First-principles data

Task: estimate the r2SCAN on HSE06 geometries result for Al on Zr's site next to Cl on O's site in monoclinic ZrO2 in P21/c (charge -1, spin 1/2, on the O site with 3 Zr at a mean 2.09 Å, about C1 symmetry, nucleus: Zr with 7 O at 2.05 to 2.30 Å, 3.29 Å from the atom with the most spin) (remark: not checked against measurements).
Answer: e²qQ/h (⁹¹Zr) -21.8 MHz

Q: What does r²SCAN give for an O atom (bonded to 2 In and 1 Zn; 3.92 Å from the defect) at an O vacancy holding two H (charge +2; as one H on metal and a hydroxyl; the missing O was bonded to 1 In and 3 Zn; nearest metals Zn at 1.7 Å, In at 1.9 Å, Zn at 2.2 Å, Zn at 2.7 Å and In at 3.3 Å) in a-In-Zn-O (cation ratio In:Zn = 1:2) (remark: not checked against measurements; a learned potential made the glass; without the cell's charged background, about 0.2 eV higher per unit of positive charge; with the core hole its sign may differ)?
A: The O 1s binding energy shift in the initial-state approximation, relative to the O mean in the pristine film is -0.94 eV and the initial-state O 1s core-level shift (CLS) from the same atom's binding energy in the pristine structure is 0.12 eV.

Q: What does LAK on r2SCAN geometries give for a Zn atom (neighbours O at 1.97, 2.01, 2.16 and 2.18 Å; nearest metal Ga at 2.68 Å; 1.9 Å from the defect) at an O vacancy holding one H (charge 0; as H on metal; the missing O was bonded to 1 In, 1 Ga and 1 Zn; nearest metals Ga at 1.9 Å, Zn at 1.9 Å, In at 2.5 Å, Ga at 2.6 Å and In at 2.9 Å) in InGaZnO$_4$ in the amorphous state (remark: not checked against measurements; a learned potential made the glass; it may ionize in a larger cell; the isotropic part lacks core polarization; this form is never the stable one in HSE06)?
A: The isotropic ⁶⁷Zn hyperfine coupling constant is 117 MHz, the smallest-magnitude principal component of the zinc-67 hyperfine interaction is 107 MHz, the zinc-67 principal hyperfine parameter A of intermediate magnitude is 109 MHz and the largest-magnitude ⁶⁷Zn A-tensor principal component is 134 MHz.

Task: estimate the HSE06 ΔSCF on r2SCAN+rVV10 geometries result for an F atom (bonded to B; one of 3 alike) of intact adsorbed BF3 on hydroxylated (001) surface of anatase TiO$_2$ with 4.7 terminal OH groups per nm² (adsorbed at an areal density of 0.78/nm²) (remark: not checked against measurements; the real surface's full reconstruction is left out).
Answer: F 1s BE shift (reference: F attached to B in BF$_3$ vapor) -3.74 eV

Task: estimate the r2SCAN on HSE06 geometries result for the ($\mathrm{Ga_{Si}}$ + $\mathrm{Mg_{Si}}$) complex in 4H-SiC (4H polytype, charge 0, spin 3/2, on the hexagonal site of Si and the quasi-cubic site of Si, about Cs symmetry, nucleus: Ga with 4 C at 1.99 Å, part of the defect, 1.99 Å from the atom with the most spin).
Answer: nuclear quadrupole coupling constant (NQCC) of gallium-69 9.06 MHz and spin density integrated over the atom's Voronoi cell 0.009 electrons

Q: What does r²SCAN give for AlSb (F-43m) with 6.25% of the Al atoms replaced by C (1.1×10²¹ cm⁻³) (neutral dopants in a periodic supercell, lattice constants fixed at the undoped r2SCAN+rVV10 values, without SOC) (remark: not checked against measurements)?
A: The computed VBM-referenced mean energy of the in-gap impurity band (IB) for majority spin is 0.65 eV, the computed lower edge of the majority-spin in-gap impurity band relative to the VBM is 0.23 eV, the computed energy above E$_v$ of the top of the majority-spin impurity band in the band gap is 0.77 eV, the fractional occupancy f of the majority-spin impurity band within the gap is 72 %, the proportion of the impurity-induced majority-spin gap states residing on carbon is 16 % and the projection of the spin-up (majority) in-gap impurity band onto the atoms adjacent to C is 49 %.

Q: What does PBE0-D3(BJ)/SMD//B3LYP-D4 give for the cleavage of the Si–Ge bond by HF in water for the Si(OH)$_3$-Ge(GeH$_3$)$_3$ cluster model of SiGe (associative pathway, 3 additional explicit waters, etchant concentration 1 mol/L) (remark: this method missed its lab check; the change with temperature is unreliable; ωB97M-V's barriers for Ge and SiGe are far above those from measured etch rates)?
A: The log10(k$_{Eyring}$/s⁻¹) per bond at 80 °C with 1 mol/L etchant is 3.7.

Q: What does RPBE//rev-vdW-DF2 give for the splitting of H$_2$* into 2 H* on Si-terminated Mo$_3$Si(110) with Si precoverage of 8.9 per nm² (surface cell area 1.35 nm²) (remark: not checked against measurements)?
A: The ΔE$_r$ (each adsorbed species calculated separately) is -0.70 eV.

Q: What does r2SCAN+rVV10 give for flat-constrained layered hexagonal Al$_{0.67}$Sc$_{0.33}$N with 4.17% P substitution on the anion sublattice (cell and ions relaxed to zero stress, single Al$_{32}$Sc$_{16}$P$_2$N$_{46}$ SQS cell)?
A: The average effective coordination number of Al is 4.4, the mean Al bond length is 1.976 Å, the average effective coordination number of Sc is 4.7, the mean Sc bond length is 2.133 Å, the average effective coordination number of N is 4.5 and the mean N bond length is 2.014 Å.

Task: estimate the r²SCAN result for the ($\mathrm{Sc_{Hf}}$ + $\mathrm{Cu_{i}}$) complex in monoclinic HfO$_2$ (charge state +2).
Answer: atoms-in-molecules (AIM) charge of one oxygen atom 5.4 Å from the defect's center -1.34 e

Task: estimate the rev-vdW-DF2 result for AlI$_3$(ads) → AlI$_2$(ads) + I(ads) on Al$_3$Ti(110) (Al termination, F precoverage 15.0 nm⁻²) (surface cell area 1.4 nm²) (remark: this method missed its lab check on clean surfaces' barriers; the layer has a lower arrangement that the search missed; the surface itself rearranges; the layer rearranges into a higher form than its reference, and a lower one may exist; may include a further rebuilding of the surface; only an estimate, as no saddle converged; it binds differently on the clean surface).
Answer: coverage-induced shift of the transition-state energy from its clean-surface value, both relative to the gas phase 2.59 eV

Task: estimate the r2SCAN ΔSCF on r2SCAN+rVV10 geometries result for a C atom (in C12H10Co2O6; bonded to C, O and Co, and to Al of the surface; one of 2 alike) of reacted dicobalt hexacarbonyl tert-butylacetylene (rearranged) on bare Al(111) (coverage 0.91 per nm²) (remark: its lab check passed, but had no case like this; other products may be lower).
Answer: C 1s BE (vs. E$_F$, one-point calibration to experiment) 284.96 eV